Crystal & Case & Method & Remark & Result \\
\hline
alpha-cristobalite SiO2 (101) surface, single silanol coverage 4.9 /nm² & reaction O-Mg(C5H5)* + H2O + H2O → O-Mg(OH)* + CpH + H2O (co-reactant's ligand exchange; following O-H* + MgCp2 → O-Mg(C5H5)* + CpH; the grafted Mg is bonded to one O and one OH of the surface), 1.63 nm² simulation cell & transition-state theory on ωB97M-V//r2SCAN+rVV10 with a CCSD(T) cluster correction & r2SCAN+rVV10 missed its lab check on barriers; the products lie above the transition state & log₁₀ of the first-order rate constant for reaction from the adsorbed state, in s⁻¹, at 100 °C -5.2; log₁₀ of the first-order rate constant for reaction from the adsorbed state, in s⁻¹, at 200 °C -1.5; log₁₀ of the first-order rate constant for reaction from the adsorbed state, in s⁻¹, at 300 °C 0.9; log₁₀ of the first-order rate constant for reaction from the adsorbed state, in s⁻¹, at 400 °C 2.6 \\
clean Si(001)-2x1 with its in-plane lattice constant changed by −1.5% & reaction Al (second layer) + Si (top layer) → Al (top layer) + Si (second layer) (direct exchange between the top two layers; the two bonded atoms swap places directly, with no adatom or vacancy to help), 2.29 nm² simulation cell & transition-state theory on RPBE//r2SCAN+rVV10 & not checked against measurements; the reference surface relaxed to a lower form & lg(k/s⁻¹) at 400 °C 5.8; lg(k/s⁻¹) at 600 °C 7.6; lg(k/s⁻¹) at 800 °C 8.7; lg(k/s⁻¹) at 1000 °C 9.5 \\
Si(111) with every top Si atom bearing a single H & etch step (*Si)SiF3 → *SiF + SiF2(g) (SiF2 leaving; once the site has reacted with 2 HF), in-plane supercell area: 1.15 nm2 & transition-state theory on HSE06-D3(BJ)//r2SCAN+rVV10 & r2SCAN+rVV10 missed its lab check on barriers & log10[k(25 °C)/s⁻¹] for crossing the barrier -27.6; log10[k(250 °C)/s⁻¹] for crossing the barrier -9.9; log10[k(600 °C)/s⁻¹] for crossing the barrier -0.5 \\
Ag(111) at a terrace loading of 3.5 F/nm² & etch step *AgF + *F → AgF2(g) (the Ag is an adatom, and takes F from the terrace), in-plane supercell area: 1.15 nm2 & transition-state theory on RPBE//r2SCAN+rVV10 & not checked against measurements; a lower path may exist; the products lie above the transition state & log10[k(25 °C)/s⁻¹] for crossing the barrier 11.5; log10[k(250 °C)/s⁻¹] for crossing the barrier 11.9; log10[k(600 °C)/s⁻¹] for crossing the barrier 12.2 \\
adsorbate-free GaSb(110) & reaction P (adatom) + Sb (top layer) → P (top layer) + Sb (adatom) (an adatom's exchange into the top layer), 1.58 nm² simulation cell & transition-state theory on HSE06-D3(BJ)//r2SCAN+rVV10 & not checked against measurements; a lower path may exist & lg(k/s⁻¹) at 400 °C 8.8; lg(k/s⁻¹) at 550 °C 9.5; lg(k/s⁻¹) at 700 °C 10.0 \\
hydroxylated monoclinic HfO2(001), with 7.6 bridging OH per nm² & reaction O-H* + O-HfCl3* → (O)2HfCl2* + HCl (later ligand exchange; following O-H* + HfCl4 → O-HfCl3* + HCl; the grafted Hf is bonded to two O and one OH of the surface; one surface proton has also moved), 1.06 nm² cell & transition-state theory on r2SCAN+rVV10 & this method missed its lab check on barriers; may be largely strain; the products lie above the transition state; the saddle may be that of another motion & lg(k/s⁻¹) at 100 °C -5.8; lg(k/s⁻¹) at 200 °C -1.6; lg(k/s⁻¹) at 300 °C 1.1; lg(k/s⁻¹) at 400 °C 3.0 \\
amorphous InGaZnO4 with 6.9 OH per nm² & reaction O-In(NMe2)2* + H2O → O-In(NMe2)(OH)* + HNMe2 (co-reactant's ligand exchange; following O-H* + In(NMe2)3 → O-In(NMe2)2* + HNMe2; the grafted In is bonded to one O and one OH of the surface), 1.16 nm² cell & transition-state theory on RPBE//r2SCAN+rVV10 & r2SCAN+rVV10 missed its lab check on barriers; a barrierless path may exist; one patch of a glass that a learned potential made; the products lie above the transition state & log₁₀ of the first-order rate constant for reaction from the adsorbed state, in s⁻¹, at 100 °C 11.8; log₁₀ of the first-order rate constant for reaction from the adsorbed state, in s⁻¹, at 200 °C 12.0; log₁₀ of the first-order rate constant for reaction from the adsorbed state, in s⁻¹, at 300 °C 12.1; log₁₀ of the first-order rate constant for reaction from the adsorbed state, in s⁻¹, at 400 °C 12.2 \\
clean Si(001)-(2×1) & reaction SiH3Cl(g) → SiH2Cl* + H* (dissociative adsorption; SiH2Cl goes to the Ge atom and H to the Si atom) at the two atoms of one dimer (bare Si and bare Ge), 2.36 nm² simulation cell & transition-state theory on HSE06-D3(BJ)//r2SCAN+rVV10 & r2SCAN+rVV10 missed its lab check on barriers & log₁₀ of the first-order rate constant for reaction from the adsorbed state, in s⁻¹, at 800 °C 10.8; log₁₀ of the first-order rate constant for reaction from the adsorbed state, in s⁻¹, at 1000 °C 11.1 \\
bare bixbyite In2O3(111) surface & ligand transfer O* + SF4 → O-SF3* + F*, which hands F to a top In atom (originally bonded to 5 O), in-plane supercell area: 1.78 nm2 & transition-state theory on ωB97M-V//r2SCAN+rVV10 & not checked against measurements; a lower path may exist; the ligand ends on another atom & log10 of the first-order rate constant in s⁻¹ for reaction of the adsorbed reactant at 150 °C 11.0; log10 of the first-order rate constant in s⁻¹ for reaction of the adsorbed reactant at 250 °C 11.2; log10 of the first-order rate constant in s⁻¹ for reaction of the adsorbed reactant at 350 °C 11.4 \\
rutile SnO2(110), hydroxylated with 4.7 terminal OH/nm² and 4.7 bridging OH/nm² & reaction O-InMe2* + H2O → O-InMe(OH)* + CH4 (co-reactant's ligand exchange; following O-H* + InMe3 → O-InMe2* + CH4; the grafted In is bonded to one O and one OH of the surface), 1.29 nm² simulation cell & transition-state theory on rev-vdW-DF2//r2SCAN+rVV10 & r2SCAN+rVV10 missed its lab check on barriers; a lower path may exist; sensitive to the slab's thickness & log₁₀ of the first-order rate constant for reaction from the adsorbed state, in s⁻¹, at 300 °C 4.2; log₁₀ of the first-order rate constant for reaction from the adsorbed state, in s⁻¹, at 400 °C 5.6 \\
otherwise hydrogen-covered germanium (001)-(2×1) surface & reaction Cl* + H* → HCl(g) (recombinative desorption) at the two atoms of one dimer (Ge-Cl and Sn-H), 2.56 nm² simulation cell & transition-state theory on r2SCAN+rVV10 & this method missed its lab check on barriers; the products lie above the transition state & lg(k/s⁻¹) at 300 °C 0.0; lg(k/s⁻¹) at 400 °C 2.0; lg(k/s⁻¹) at 500 °C 3.4 \\
Ru(0001) with 4.0 Cl per nm² on its terrace & etch step *RuO2Cl + *Cl → RuO2Cl2(g) (the Ru is an adatom, and takes Cl from the terrace), 1.01 nm² cell & transition-state theory on r2SCAN+rVV10 & not checked against measurements; a higher saddle may lie on the way; the products lie above the transition state & log10[k(25 °C)/s⁻¹] for crossing the barrier 4.6; log10[k(250 °C)/s⁻¹] for crossing the barrier 8.2; log10[k(600 °C)/s⁻¹] for crossing the barrier 10.2 \\
β-Si3N4(0001) with 6.0 surface NH2 and 6.0 surface NH species per square nanometre & reaction N-SiHCl2* + NH3 → N-SiHCl(NH2)* + HCl (co-reactant's ligand exchange; following N-H* + SiHCl3 → N-SiHCl2* + HCl; the grafted Si is bonded to one NH of the surface), 1.50 nm² simulation cell & transition-state theory on rev-vdW-DF2//r2SCAN+rVV10 & r2SCAN+rVV10 missed its lab check on barriers; the products lie above the transition state & log₁₀ of the first-order rate constant for reaction from the adsorbed state, in s⁻¹, at 300 °C 11.9 \\
H-terminated GaN(0001) apart from the reaction site & reaction NH2* + H* → NH3(g) (recombinative desorption) at two neighbouring top atoms (B-NH2 and Ga-H), θ_H = 0.75 ML, cell area 1.05 nm² & transition-state theory on r2SCAN+rVV10 & this method missed its lab check on barriers; the products lie above the transition state; the reference surface relaxed to a lower form & lg(k/s⁻¹) at 700 °C 5.7; lg(k/s⁻¹) at 900 °C 6.9; lg(k/s⁻¹) at 1100 °C 7.8 \\
hydroxylated (0001) surface of α-Al2O3 with a bridging OH density of 15.3 nm⁻² & reaction O-H* + SiMe3Cl → O-SiMe3* + HCl (first ligand exchange), 1.37 nm² simulation cell & transition-state theory on ωB97M-V//r2SCAN+rVV10 & r2SCAN+rVV10 missed its lab check on barriers; a lower path may exist & log₁₀ of the first-order rate constant for reaction from the adsorbed state, in s⁻¹, at 100 °C -10.6; log₁₀ of the first-order rate constant for reaction from the adsorbed state, in s⁻¹, at 200 °C -5.6; log₁₀ of the first-order rate constant for reaction from the adsorbed state, in s⁻¹, at 300 °C -2.4; log₁₀ of the first-order rate constant for reaction from the adsorbed state, in s⁻¹, at 400 °C -0.1 \\
hydroxylated β-Ga2O3(010) with 5.8 terminal and 5.8 bridging OH/nm² & reaction O-H* + InEt3 → O-InEt2* + C2H6 (first ligand exchange), 1.37 nm² simulation cell & transition-state theory on HSE06-D3(BJ)//r2SCAN+rVV10 & r2SCAN+rVV10 missed its lab check on barriers & log₁₀ of the first-order rate constant for reaction from the adsorbed state, in s⁻¹, at 100 °C 5.5; log₁₀ of the first-order rate constant for reaction from the adsorbed state, in s⁻¹, at 200 °C 6.9; log₁₀ of the first-order rate constant for reaction from the adsorbed state, in s⁻¹, at 300 °C 7.8; log₁₀ of the first-order rate constant for reaction from the adsorbed state, in s⁻¹, at 400 °C 8.4 \\
NH2- and H-covered AlN(10-10), each outermost Al bearing one NH2 and each outermost N one H & reaction N-AlCl2* + N2H4 → N-AlCl(NHNH2)* + HCl (co-reactant's ligand exchange; following N-H* + AlCl3 → N-AlCl2* + HCl; the grafted Al is bonded to one N and two NH2 of the surface), 0.93 nm² simulation cell & transition-state theory on r2SCAN+rVV10 & this method missed its lab check on barriers; a higher saddle may lie on the way; the products lie above the transition state & log₁₀ of the first-order rate constant for reaction from the adsorbed state, in s⁻¹, at 300 °C 3.8; log₁₀ of the first-order rate constant for reaction from the adsorbed state, in s⁻¹, at 400 °C 4.9 \\
In-substituted GaN(0001) (one In at the closest equivalent top-layer position with no bond to the reaction site, surface otherwise H-covered) & reaction CH3* + H* → CH4(g) (recombinative desorption) at two neighbouring top atoms (Ga-CH3 and Ga-H), θ_H = 0.75 ML, cell area 1.05 nm² & transition-state theory on HSE06-D3(BJ)//r2SCAN+rVV10 & r2SCAN+rVV10 missed its lab check on barriers & lg(k/s⁻¹) at 700 °C -0.5; lg(k/s⁻¹) at 900 °C 1.8; lg(k/s⁻¹) at 1100 °C 3.4 \\
GaN(10-10), with one OH on each top Ga and one H on each top N & etch step *Ga + *NH + HCl(g) + H2O(g) → *Ga-Cl + *NH-H + H2O(g) (HCl splitting its H-Cl bond over Ga and NH, with H2O as the proton's relay), 0.99 nm² cell & transition-state theory on rev-vdW-DF2//r2SCAN+rVV10 & not checked against measurements; the products lie above the transition state & base-10 logarithm of the first-order rate constant in s⁻¹ for reaction of the adsorbed reactant at 25 °C -16.2; base-10 logarithm of the first-order rate constant in s⁻¹ for reaction of the adsorbed reactant at 250 °C -4.6; base-10 logarithm of the first-order rate constant in s⁻¹ for reaction of the adsorbed reactant at 600 °C 1.5 \\
adsorbate-free In0.25Ga0.75N(10-10) & reaction NH3(g) → NH2* + H* (dissociative adsorption; NH2 goes to the Ga atom and H to the N atom) at two bonded surface atoms (bare Ga and bare N), 1.39 nm² simulation cell & transition-state theory on r2SCAN+rVV10 & this method missed its lab check on barriers; one random arrangement of the alloy & log₁₀ of the first-order rate constant for reaction from the adsorbed state, in s⁻¹, at 700 °C 9.3; log₁₀ of the first-order rate constant for reaction from the adsorbed state, in s⁻¹, at 900 °C 10.0; log₁₀ of the first-order rate constant for reaction from the adsorbed state, in s⁻¹, at 1100 °C 10.5 \\
Ge(001) 2×1 surface without co-adsorbates & reaction GeH3* → GeH2* + H* (decomposition of an adsorbed fragment; the group's H moves to a surface Ge atom that is bonded to its site, and its Ge atom bonds to a surface Ge atom that is bonded to its site) at neighbouring atoms of two dimers in one row (Ge-GeH3 and Ge-H), 2.56 nm² simulation cell & transition-state theory on rev-vdW-DF2//r2SCAN+rVV10 & r2SCAN+rVV10 missed its lab check on barriers; a state with two lone dangling bonds may have a lower, spin-polarized form & lg(k/s⁻¹) at 300 °C 8.4; lg(k/s⁻¹) at 400 °C 8.9; lg(k/s⁻¹) at 500 °C 9.4 \\
hydroxylated anatase-phase TiO2 (001), terminal OH site density 4.7 per nm² & reaction O-H* + MoO2Cl2 → O-MoO2Cl* + HCl (first ligand exchange), 1.28 nm² simulation cell & transition-state theory on ωB97M-V//r2SCAN+rVV10 & r2SCAN+rVV10 missed its lab check on barriers; a more strongly bound state lies off this path; the products lie above the transition state & log₁₀ of the first-order rate constant for reaction from the adsorbed state, in s⁻¹, at 100 °C 5.1; log₁₀ of the first-order rate constant for reaction from the adsorbed state, in s⁻¹, at 200 °C 6.6; log₁₀ of the first-order rate constant for reaction from the adsorbed state, in s⁻¹, at 300 °C 7.6; log₁₀ of the first-order rate constant for reaction from the adsorbed state, in s⁻¹, at 400 °C 8.3 \\
adsorbate-free Cu(111) & etch step CCl4(g) → CCl3 (on 3 Cu) + Cl (on 3 Cu), where the CCl3 is held only through its Cl, with no bond from its C to the surface (CCl4 breaking its C-Cl bond), in-plane supercell area: 0.88 nm2 & transition-state theory on r2SCAN+rVV10 & not checked against measurements & log10 of the first-order rate constant in s⁻¹ for reaction of the adsorbed reactant at 25 °C 11.8 \\
clean Si(001)-2x1 with its in-plane lattice constant changed by −3.0% & reaction Bi (second layer) + Si (top layer) → Bi (top layer) + Si (second layer) (direct exchange between the top two layers; the two bonded atoms swap places directly, with no adatom or vacancy to help), 2.22 nm² simulation cell & transition-state theory on HSE06-D3(BJ)//r2SCAN+rVV10 & not checked against measurements; its electronic state is in doubt & log10(k/s⁻¹) from an intermediate at 400 °C 8.3; log10(k/s⁻¹) from an intermediate at 600 °C 9.4; log10(k/s⁻¹) from an intermediate at 800 °C 10.0; log10(k/s⁻¹) from an intermediate at 1000 °C 10.5 \\